r²SCAN run on GaN, point defect Fe_i, N↑ − N↓ equivalent to 4 μB at q = +2 and 3 μB at q = +1 finished: ΔQ (+2/+1) = 3.66 amu^½ Å, largest shift in atomic position between the relaxed +2 and +1 charge states = 0.38 Å
r²SCAN run on cubic Y2O3 (No. 206), point defect V_Y, Y sublattice position coordinated by 6 O atoms, mean separation 2.28 Å, total spin magnetization 0 μB (charge state -1), 1 μB (charge state -2), metastable state of the -2 defect (remark: one charge is never the lowest (negative U)) finished: ΔQ (-1/-2) = 6.25 amu^½ Å, largest shift in atomic position between the relaxed -1 and -2 charge states = 0.96 Å
HSE06 run on bixbyite In2O3 (No. 206), point defect N_O, N↑ − N↓ equivalent to 0 μB at q = +1 and 1 μB at q = 0 (remark: one charge is never the lowest (negative U)) finished: ΔQ (+1/0) = 5.76 amu^½ Å, largest shift in atomic position between the relaxed +1 and 0 charge states = 0.80 Å
DD-r2SCAN run on α-Al2O3 (No. 167), Zn_Al-H_i associate, N↑ − N↓ equivalent to 2 μB at q = +2 and 1 μB at q = +1 (remark: it has rearranged away from the named sites) finished: ΔQ (+2/+1) = 6.31 amu^½ Å, largest shift in atomic position between the relaxed +2 and +1 charge states = 0.74 Å
DD-r2SCAN run on MgO (Fm-3m), N on O's site, net spin 1 μB at charge 0 and 0 μB at charge -1 finished: ΔQ (0/-1) = 1.38 amu^½ Å, largest shift in atomic position between the relaxed 0 and -1 charge states = 0.10 Å
HISS run on alpha-quartz SiO2 (No. 154), As_Si-Zr_Si associate, N↑ − N↓ equivalent to 0 μB at q = +1 and 1 μB at q = 0 (remark: one charge is never the lowest (negative U)) finished: ΔQ (+1/0) = 7.78 amu^½ Å, largest shift in atomic position between the relaxed +1 and 0 charge states = 0.76 Å
HSE06 run on interstitial oxygen close to the interface of o-HfO2(100) with amorphous SiO2, 5.6 Å into the orthorhombic HfO2 from interface 2, bonded to 3 Hf + 1 O at charge 0, bonded to 3 Hf at charge -2 (remark: one site in one model; this method missed its lab check; includes rebonding) finished: ΔQ (0/-2) = 7.8 amu^½ Å
HSE06 run on Si, B_Si-Se_Si associate, N↑ − N↓ equivalent to 0 μB at q = +1 and 1 μB at q = 0 finished: ΔQ (+1/0) = 0.48 amu^½ Å, largest shift in atomic position between the relaxed +1 and 0 charge states = 0.03 Å
HSE06 run on C (Fd-3m), Mg on C's site next to a vacancy of C, net spin 2 μB at charge -2 and 1 μB at charge -3 (remark: an unsure charge correction) finished: ΔQ (-2/-3) = 0.22 amu^½ Å, largest shift in atomic position between the relaxed -2 and -3 charge states = 0.02 Å
DD-r2SCAN run on 4H-SiC, C_Si-V_Si associate, hk configuration on Si sites, total magnetic moment 2 μ_B for q = -2 and 1 μ_B for q = -3 (remark: the spin is unsure) finished: ΔQ (-2/-3) = 0.71 amu^½ Å, largest shift in atomic position between the relaxed -2 and -3 charge states = 0.07 Å
HSE06 run on interstitial O near the interface of SiO2 on the polar faces of 4H-SiC, 7.2 Å into the 4H-SiC from interface 1, the Si face, (0001), of 4H-SiC against SiO2, bonded to 1 C + 2 Si at charge +2, bonded to 4 Si at charge -2 (remark: one site in one model; this method missed its lab check; includes rebonding) finished: ΔQ (0/-2) = 8.3 amu^½ Å
HSE06 run on O interstitial near the amorphous La2O3/amorphous SiO2 interface, 4.4 Å deep in a-La2O3 from interface 1, coordination 2 La + 1 Si (q = +2), 2 La + 1 Si (q = -2) (remark: one site in one model; includes a wider rearrangement of the stack; the defect moves or rebonds away from this site; its depth differs with its charge; this method missed its lab check; includes rebonding) finished: ΔQ (0/-2) = 19.5 amu^½ Å
HISS run on zircon-type ZrSiO4, point defect V_O, N↑ − N↓ equivalent to 0 μB at q = 0 and 1 μB at q = -1 finished: ΔQ (0/-1) = 1.61 amu^½ Å, largest shift in atomic position between the relaxed 0 and -1 charge states = 0.11 Å
HSE06 run on H interstitial defect near the Al2SiO5–GaN(0001) interface, a-Al2SiO5 on Ga-face GaN(0001), interface 1, 1.8 Å into the a-Al2SiO5, 1 O neighbours for q = +1, 1 Si for q = -1 (remark: one site in one model; includes a wider rearrangement of the stack; not converged with the cell's size; its depth differs with its charge; this method missed its lab check; includes rebonding) finished: ΔQ (+1/-1) = 15.3 amu^½ Å
HISS run on Ge, B_Ge-S_Ge associate, N↑ − N↓ equivalent to 0 μB at q = +1 and 1 μB at q = 0 finished: ΔQ (+1/0) = 3.84 amu^½ Å, largest shift in atomic position between the relaxed +1 and 0 charge states = 0.31 Å
HSE06 run on HfZrO4 (Pc), vacancy of O next to a vacancy of Zr, on the O site with 1 Hf + 2 Zr neighbours at a mean 2.11 Å, net spin 0 μB at charge -2 and 1 μB at charge -3 finished: ΔQ (-2/-3) = 3.01 amu^½ Å, largest shift in atomic position between the relaxed -2 and -3 charge states = 0.29 Å